Simulation summary

Formula	Space group	Case	Functional	Remark	Result
gaseous Hf(OMe)4(OMe2)	-	name: (dimethyl ether)tetramethoxohafnium	binary-encounter-Bethe (BEB) theory on Hartree-Fock orbitals with an ωB97M-V threshold	not checked against measurements	total cross section for ionization by electron impact at 10 eV 0.230 Å²; total cross section for ionization by electron impact at 12 eV 0.997 Å²; total cross section for ionization by electron impact at 15 eV 3.16 Å²; total cross section for ionization by electron impact at 20 eV 8.61 Å²; total cross section for ionization by electron impact at 30 eV 17.7 Å²; total cross section for ionization by electron impact at 50 eV 26.1 Å²
amorphous InZnO_x (In/Zn = 1/1)	-	O atom (bonded to 2 In and 2 Zn; 2.86 Å from the defect) at interstitial H (charge -1; as a hydroxyl; nearest metals Zn at 2.4 Å, Zn at 2.5 Å, Zn at 2.8 Å, Zn at 2.8 Å and Zn at 2.8 Å)	r2SCAN	not checked against measurements; a learned potential made the glass; it may ionize in a larger cell; metals trap two of the electrons, and in HSE06 such forms are almost never as stable as charge +1; without the cell's charged background, about 0.2 eV higher per unit of positive charge; with the core hole its sign may differ	initial-state oxygen 1s core-electron binding energy minus its mean value in the film without defects 0.10 eV; initial-state O 1s core-level shift (CLS) from the same atom's binding energy in the pristine structure -0.03 eV
the aqueous cleavage of the Si-C bond of SiF3-CH2Si(OH)3 (a cluster model of SiC or SiCO) by acid hydrolysis with H3O⁺	-	3 further explicit waters, etchant at 1 mol/L, associative path	ωB97M-V/SMD//B3LYP-D4	this method missed its lab check; the change with temperature is unreliable; probably too high, as the hydronium must stay beside the bond	ΔG‡ at 80 °C (maximum rise in G from the reactants or any prior minimum) 197.7 kJ mol⁻¹; log10 of the per-bond transition state theory rate in s⁻¹ at 80 °C in 1 M etchant -16.4; ΔG‡ at 160 °C (maximum rise in G from the reactants or any prior minimum) 216.2 kJ mol⁻¹; log10 of the per-bond transition state theory rate in s⁻¹ at 160 °C in 1 M etchant -13.1
beta-Ga2O3	C2/m, #12	hafnium at the gallium position adjacent to a vacant gallium site, charge 0, spin 1, on the Ga site with 4 O at a mean 1.84 Å and the Ga site with 4 O at a mean 1.84 Å, about C2h symmetry, nucleus: Ga with 6 O at 1.92 to 2.08 Å, 1.98 Å from the atom with the most spin, mean of 4 alike	PBEsol on HSE06 geometries	the isotropic part lacks core polarization	A_iso(⁶⁹Ga) -46.7 MHz; anisotropic part (A∥ − a_iso)/2 of the ⁶⁹Ga hyperfine interaction -0.17 MHz